compound, space group, case, method, result
WPb3O6, #225, at p = 1.5 GPa, PET-OMAD-S (machine-learned potential), mean atomic volume 15.5 Å³/atom
Sr3SnTe4, Pmm2, "+2% uniaxial strain along [001], other dimensions held", PET-OMat-S (machine-learned potential), E(ε) − E(0) 2.246 meV per atom; tension-positive uniaxial stress 0.959 GPa